Calculated properties

- low quartz (SiO₂), pair made of a B-for-Si substitution and a N-for-O substitution (BSi–NO), charge 0, spin 1, about C1 symmetry, nucleus: O with 2 Si at 1.59 to 1.62 Å, 2.73 Å from the atom with the most spin: r²SCAN on HSE06 geometries (remark: the ground state is unsure; HSE06, which gave the structure, may spread the hole too far) ¹⁷O nuclear quadrupole coupling e²Qq/h -5.11 MHz, net spin within the atom's Voronoi cell 0.033 electrons
- splitting of chemisorbed CH₃I into adsorbed CH₃ and an iodine adatom on Si-terminated CoSi₂(111): RPBE//rev-vdW-DF2 (remark: the reactant is unbound in this method, so this means little) activation barrier relative to the adsorbed reactant 0.75 eV
- Si substituting for Ni at the (111) twin boundary in MnP-type NiSi, substituting on the most open Ni site, one antisite atom per 1.14 nm²: r2SCAN (remark: not checked against measurements) solute segregation energy, referenced to a substitutional site in bulk NiSi (negative values favour segregation) -1.16 eV
- free-standing (001) slab of tetragonal (P42/nmc) ZrO₂ with 6 cation layers, indexed on a 3.6 × 3.6 × 5.2 Å cell, with 1 × (3 O replaced by 2 N) on each face per 26 Å² cell: one-shot HSE06 on r²SCAN+rVV10 orbitals and geometries (remark: not checked against measurements; it may have no barrier to the lower form; only metastable; the k-mesh can miss a band edge) EA (bulk band edge, mean of both faces) 1.06 eV
- the reaction Ru(dmbd)(CO)3* → Ru(dmbd)(CO)2* + CO* on Ru(10-15), dmbd: 2,3-dimethylbutadiene: harmonic transition-state theory on r²SCAN+rVV10//rev-vdW-DF2 (remark: the same calculation in rev-vdW-DF2 missed its lab check on barriers; it probably has a faster way to split) log10 of the forward rate constant in s⁻¹ at 200 °C 9.0, log10 of the forward rate constant in s⁻¹ at 300 °C 9.8, log10 of the forward rate constant in s⁻¹ at 400 °C 10.3, log10 of the reactive sticking coefficient at 300 °C 0.0
- amorphous phase of In-Ga-Zn-O with 1:1:2 cation stoichiometry, Ga atom (neighbours O at 1.82, 1.83, 1.84 and 1.85 Å; nearest metal Ga at 2.99 Å; 3.81 Å from the defect) at interstitial H (charge +1; as a hydroxyl; nearest metals Zn at 2.3 Å, Zn at 2.6 Å, Zn at 2.6 Å, In at 2.7 Å and In at 2.8 Å): r2SCAN (remark: such values missed their lab check; a learned potential made the glass) ⁷¹Ga quadrupolar coupling constant C_Q 6.9 MHz, electric field gradient asymmetry parameter 0.71
- aqueous oxidation of the Si-H bond of Si(OSiH3)(SiH3)2-H (a cluster model of silicon's native oxide) by peracetic acid, 3 further explicit waters, etchant at 1 mol/L, multistep oxidation: ωB97M-V/C-PCM//B3LYP-D4 (remark: this method missed its lab check; the change with temperature is unreliable) log10 of the Eyring rate constant per bond (s⁻¹) at 80 °C and 1 M etchant -6.3
- amorphous phase of In-Ga-Zn-O with 3:2:1 cation stoichiometry, O atom (neighbours Ga at 1.80 Å (which has 4 O), Zn at 1.95 Å (5 O), Ga at 2.10 Å (6 O); 2.88 Å from the defect) at interstitial H (charge -1; as H on metal; nearest metals In at 1.9 Å, In at 2.0 Å, Ga at 2.8 Å, Ga at 3.0 Å and In at 3.5 Å): LAK ΔSCF on r²SCAN geometries (remark: not checked against measurements; a learned potential made the glass; the structure isn't a minimum in HSE06; usually not the lowest form at this charge; without the cell's charged background, about 0.2 eV higher per unit of positive charge) O 1s core-level binding energy shift relative to the O average in the defect-free film 0.04 eV
- isolated system of one neutral beryllium atom and one neutral antimony atom, lowest electronic state found, spin-unrestricted: scalar-relativistic Hartree-Fock (remark: unlike r2SCAN's) net number of unpaired electrons at 1.8 Å 3, net number of unpaired electrons at 2 Å 3
- reactant complex of the gas-phase reaction Zr(N(CH3)2)4 + HOSiH2OSiH2OH → Zr(OSiH2OSiH2OH)(N(CH3)2)3 + HN(CH3)2, singlet; second reactant: a molecular model of a pair of neighbouring silanols; surface modeled: silica: ωB97X-D3(BJ) ΔS(298 K, 1 bar) relative to separated reactants -259.8 J/(mol K), Zr–O bond length for the shorter additional bond between the two reactants 2.42 Å, Mayer bond order of the shorter additional Zr-O bond between the two reactants 0.35, Zr–O bond length for the longer additional bond between the two reactants 2.43 Å, Mayer bond order of the longer additional Zr-O bond between the two reactants 0.21, N–Si bond length (additional bond between the reactants) 1.95 Å
- Mo(NMe2)4 adsorbed on Si(100)-(2×1), with one H on each dimer atom, coverage 0.85 per nm², intact: rev-vdW-DF2//r²SCAN+rVV10 (remark: not checked against measurements; the gap nearly closes, so it's sensitive to the cell and method) E_ad (negative values indicate attraction to the surface) -0.70 eV
- gas-phase reaction Cu(acac)2 → Cu(acac)(CH3) + CH3C(O)CHCO, acac: acetylacetonate: transition-state theory on r²SCAN-D4//PBE0-D3(BJ) with Lindemann falloff (remark: the same calculation in ωB97M-V missed its lab check on main-group rates; the saddle lies below the separated products; a bond opens before this saddle, over an unknown barrier) upper bound on the rate constant as log10(k/s⁻¹), 300 °C, 100 Pa N₂ -4.2
- fluorinated monoclinic HfO2(-111), with 18.3 F per nm², N atom (bonded to 2 C and Si, and to Hf of the surface) of intact adsorbed SiMe3(NMe2), coverage 0.76 per nm²: r²SCAN+rVV10 (remark: the surface is metastable, as it has a lower form; a bond of the surface opens) bond length d(N-C) 1.50 Å, bond length d(N-Si) 1.85 Å, adsorbate–surface N–Hf bond length 2.28 Å, height above the topmost non-hydrogen atom of the adsorbate-free surface 2.0 Å
- reaction IrH(PF3)4(g) + 1/2 N2H4(g) → Ir(s) + 4 PF3(g) + NH3(g): r²SCAN+rVV10//rev-vdW-DF2 (remark: this method missed its lab check, putting depositions too far uphill) ΔE_el for the reaction 2.02 eV, reaction free energy at 200 °C with each gas at 1 bar -0.85 eV, reaction free energy at 300 °C with each gas at 1 bar -1.40 eV, reaction free energy at 400 °C with each gas at 1 bar -1.94 eV
- third intermediate in the aqueous cleavage of the Si-N bond of Si(NH2)(OH)2-NHSiH3 (a cluster model of silicon nitride) by HF, 3 further explicit waters, etchant at 1 mol/L, associative path; at this point: adduct: ωB97M-V/SMD//B3LYP-D4 Wiberg bond index of the Si–N bond to the leaving group 0.39, IAO partial charge of the central Si 1.86 e, IAO charge on the leaving N -0.93 e, Wiberg bond order (WBO) of the new silicon–fluorine bond 0.56
- gaseous GeEt2Cl2⁻, doublet, anion of: dichlorodiethylgermane: ωB97X-D3(BJ) central atom–ligand distance d(Ge–C) 1.976 Å, central atom–ligand distance d(Ge–Cl) 2.433 Å, θ(C–Ge–C) 108 degrees, C–Ge–Cl angle 96 degrees, θ(Cl–Ge–Cl) 159 degrees
- gaseous CrO2Cl(NH2), name: amidochlorodioxochromium: ωB97X-D3(BJ) net atomic charge of chromium in the Hirshfeld scheme 0.72 e, net charge on each O atom from Hirshfeld population analysis -0.27 e, net atomic charge of chlorine in the Hirshfeld scheme -0.20 e, total Hirshfeld charge of the coordinated NH2 group 0.02 e
- amorphous phase of In-Ga-Zn-O with 3:1:1 cation stoichiometry, O atom (neighbours Ga at 1.88 Å (which has 4 O), Zn at 2.17 Å (4 O), In at 2.20 Å (6 O), In at 2.23 Å (5 O); 2.69 Å from the defect) at an O vacancy (charge +2; the missing O was bonded to 3 In and 1 Ga; nearest metals Ga at 2.1 Å, In at 2.5 Å, In at 2.5 Å, In at 2.7 Å and In at 3.3 Å): HSE06 on r²SCAN geometries (remark: such values missed their lab check; a learned potential made the glass) C_Q (e²qQ/h) of ¹⁷O -2.78 MHz, electric field gradient asymmetry parameter 0.67
- dissociative (e,2e) reaction of gas-phase IrF(CO)₂ leading to neutral Ir(CO)₂ and the F⁺ ion: B2GP-PLYP-D3(BJ)//ωB97X-D3(BJ) (remark: not checked against measurements) thermodynamic threshold energy at 0 K 22.10 eV
- polar orthorhombic (Pca21) Hf0.5Zr0.5O2 with Mg on 9.38% of the cation sites and compensating vacancies on 4.69% of the O sites, stress-free, one quasi-random Zr15Hf14Mg3O61 cell: PBEsol mean static relative permittivity at constant strain 26.5, static dielectric constant along the long a axis at fixed strain 21.5, static dielectric constant along b at fixed strain 26.4, κ along the polar axis c (static, fixed strain) 31.5
- rutile TiO2 with 2 Al for Ti and 1 O vacancy in 12 formula units, one quasi-random cell, stress-free, space group P1, the ideal rutile cell's axes a ≤ b: PBEsol on r²SCAN+rVV10 geometries (remark: not checked against measurements) average titanium Born charge along a 5.92 e, avg. Ti Born effective charge (BEC, bb component) 5.87 e, mean Z*_cc(Ti) 6.75 e, average aluminum Born charge along a 3.05 e, avg. Al Born effective charge (BEC, bb component) 3.08 e, mean Z*_cc(Al) 4.08 e
- elementary step *H₂O + *O → 2 *OH over Mo(321): r²SCAN+rVV10//rev-vdW-DF2 (remark: the same calculation in rev-vdW-DF2 missed its lab check; no saddle, as the path falls straight to the products; the top lies below the separated reactants or products) ΔE_max of the proposed path vs. separately adsorbed reactants -0.05 eV
- solid Sn(C10H21N2)(hmds) (C10H21N2 has SMILES CC(C)(C)N=CC[N-]C(C)(C)C), molecular crystal, space group P-1, 2 formula units per primitive cell, an ordered model of a disordered crystal: r²SCAN+rVV10//rev-vdW-DF2 (remark: the same calculation in rev-vdW-DF2 missed its lab check on differences between like compounds) E_sub (no ZPE or thermal corrections) 135.5 kJ/mol, heat of sublimation at 298 K (approximated as static energy − 2RT) 130.5 kJ/mol
- lone Li atom on free-standing graphene with a divacancy edge-decorated by one H per rim atom (4 rim atoms), where it lands: r²SCAN+rVV10 (remark: this method missed its lab check) out-of-plane distance from the center plane of the sheet 1.66 Å